Q: What does r2SCAN+rVV10 give for Ga in an interstitial position (Ga$_{\mathrm{i}}$) in Pb$_{3}$SnTe$_{4}$ (lead tin telluride) [P4/mmm]?
A: The E$_{b}$ of one added Ga atom is -1.58 eV, the partial atomic volume of a single added Ga atom is 37.4 Å^3 and the change in total cell magnetisation on addition of one gallium atom is 0.00 Bohr magnetons.

Q: What does r²SCAN give for Ga in an interstitial position (Ga$_{\mathrm{i}}$) in Hf$_{4}$CO [P2$_{1}$/c]?
A: The E$_{b}$ of one added Ga atom is -2.03 eV, the partial atomic volume of a single added Ga atom is 13.8 Å^3 and the change in total cell magnetisation on addition of one gallium atom is 0.00 Bohr magnetons.

Q: What does r²SCAN give for Ga in an interstitial position (Ga$_{\mathrm{i}}$) in Cd$_{2}$TeSe [P$\bar{4}$m2]?
A: The E$_{b}$ of one added Ga atom is -1.92 eV, the partial atomic volume of a single added Ga atom is 24.6 Å^3 and the change in total cell magnetisation on addition of one gallium atom is 0.00 Bohr magnetons.

Q: What does r2SCAN+rVV10 give for Ga in an interstitial position (Ga$_{\mathrm{i}}$) in In$_{2}$AsP [P$\bar{4}$m2] (remark: sensitive to the k-mesh, may include the filling of a band)?
A: The E$_{b}$ of one added Ga atom is -2.66 eV.

Q: What does r²SCAN give for Ga in an interstitial position (Ga$_{\mathrm{i}}$) in cubic Zr$_{3}$N$_{4}$ (remark: may include the filling of a band)?
A: The E$_{b}$ of one added Ga atom is -7.74 eV.

Task: estimate the r²SCAN result for Ga in an interstitial position (Ga$_{\mathrm{i}}$) in α-PbO$_{2}$ [Pbcn].
Answer: E$_{b}$ of one added Ga atom 4.21 eV, partial atomic volume of a single added Ga atom 30.3 Å^3 and change in total cell magnetisation on addition of one gallium atom 0.00 Bohr magnetons

Task: estimate the r²SCAN result for Ga in an interstitial position (Ga$_{\mathrm{i}}$) in Fe-Co compound Fe$_{9}$Co$_{7}$ [Pm$\bar{3}$m] (remark: with the framework broken).
Answer: E$_{b}$ of one added Ga atom -5.94 eV

Task: estimate the r²SCAN result for interstitial Ga (Ga$_{\mathrm{i}}$) in Zr$_{2}$Ti$_{2}$GaC$_{3}$ (zirconium titanium gallium carbide) [P6$_{3}$/mmc].
Answer: E$_{b}$ of one added Ga atom 0.27 eV, partial atomic volume of a single added Ga atom 9.5 Å^3 and change in total cell magnetisation on addition of one gallium atom 0.00 Bohr magnetons

Task: estimate the r²SCAN result for interstitial Ga in Gd3Y13O24 [P1] (remark: with the framework broken).
Answer: E$_{b}$ of one added Ga atom -4.46 eV

Task: estimate the r²SCAN result for Ga in an interstitial position (Ga$_{\mathrm{i}}$) in YZrN$_{2}$ (yttrium zirconium nitride) [R$\bar{3}$m] (remark: with one N atom pushed out of its site).
Answer: E$_{b}$ of one added Ga atom -7.16 eV and partial atomic volume of a single added Ga atom 27.6 Å^3

Q: What does r²SCAN give for Ga in an interstitial position (Ga$_{\mathrm{i}}$) in MgTa$_{2}$N$_{4}$ (magnesium tantalum nitride) [Cmcm] (remark: may include the filling of a band)?
A: The E$_{b}$ of one added Ga atom is -2.43 eV.